{"compound": "rhombohedral Eu3Zn2Sb3O14", "space_group": "R-3m", "method": "r²SCAN", "m_e* [m_0]": 8.20}
{"compound": "monoclinic Y2RuGe", "space_group": "P2_1/m", "method": "r²SCAN", "ρλ product along the least favorable axis [×10⁻¹⁶ Ω m²]": 65.5}
{"compound": "triclinic C12H18O2S", "space_group": "P-1", "method": "r2SCAN+rVV10", "minimum H–O interatomic distance [Å]": 0.98, "minimum C–H interatomic distance [Å]": 1.09, "nearest-neighbour C–C distance [Å]": 1.33, "minimum C–O interatomic distance [Å]": 1.41, "minimum C–S interatomic distance [Å]": 1.80}
{"compound": "monoclinic HgAsS2Br", "space_group": "P2_1/m", "method": "r2SCAN+rVV10", "mean atomic volume [Å³ per atom]": 26.2}
{"compound": "tetragonal CrFe2Pd9", "space_group": "P4/mmm", "method": "r²SCAN", "intraband plasma frequency [eV]": 4.22, "root-mean-square Fermi velocity [×10⁵ m/s]": 3.55, "electrical resistivity times electron MFP [×10⁻¹⁶ Ω m²]": 13.3, "minimum plasma frequency [eV]": 3.93, "Drude plasma energy (maximum over directions) [eV]": 4.36, "ρ × λ (best axis) [×10⁻¹⁶ Ω m²]": 11.9}
{"compound": "tetragonal VPd6Sn", "space_group": "P4/mmm", "method": "r²SCAN", "DOS at E_F with SOC [per eV per atom]": 0.40}
{"compound": "orthorhombic Nb3SiC", "space_group": "Cmcm", "method": "r²SCAN", "mean atomic volume [Å³ per atom]": 14.4}
{"compound": "monoclinic BaCaFeN2", "space_group": "C2/m", "method": "r²SCAN", "E(VB) − E(VB−1) in the spin channel of the valence-band maximum [eV]": 0.03}
{"compound": "Hf5CN4", "space_group": "R-3m", "method": "r²SCAN", "average Bader volume per Hf atom [Å³]": 11.1, "average Bader volume per C atom [Å³]": 13.3, "average Bader volume per N atom [Å³]": 12.3}
{"compound": "orthorhombic Mg2GaTaN4", "space_group": "Pmn2_1", "method": "r²SCAN", "average Bader volume per Mg atom [Å³]": 5.2, "average Bader volume per Ga atom [Å³]": 9.6, "average Bader volume per Ta atom [Å³]": 11.8, "average Bader volume per N atom [Å³]": 17.3}
{"compound": "monoclinic Li2HgNiF6", "space_group": "P2_1/c", "method": "r2SCAN+U", "E(VB) − E(VB−1) in the spin channel of the valence-band maximum [eV]": 0.00}
{"compound": "tetragonal Sc2MnGe2", "space_group": "P4/mbm", "method": "r²SCAN", "DOS at E_F [per eV per atom]": 0.41}
{"compound": "orthorhombic LuRuB2", "space_group": "Pnma", "method": "r²SCAN", "bulk modulus [GPa]": 206}
{"compound": "orthorhombic CuMg3O4", "space_group": "Cmmm", "method": "HSE06", "magnitude of the largest Cu magnetic moment within atomic spheres [Bohr magnetons]": 0.76}
{"compound": "Rb2PmPuTe4", "space_group": "P2/m", "method": "r2SCAN+rVV10 shifted to the HSE06 gap", "static refractive index n(0)": 2.40, "high-frequency dielectric constant": 5.75, "n(589 nm)": 2.67, "long-wavelength Δn": 0.196, "Δn(589 nm)": 0.375, "photon energy hν at the 1 per micron onset of direct absorption [eV]": 2.10}
{"compound": "tetragonal Ti2CoIr2CuIn2", "space_group": "P-4m2", "method": "r²SCAN", "number of 3d electrons per titanium atom in filled states": 2.8, "normalized first moment of the occupied Ti 3d projected density of states about E_F [eV]": -2.32, "number of 3d electrons per cobalt atom in filled states": 7.8, "normalized first moment of the occupied Co 3d projected density of states about E_F [eV]": -2.33, "number of 5d electrons per iridium atom in filled states": 8.1, "normalized first moment of the occupied Ir 5d projected density of states about E_F [eV]": -3.02}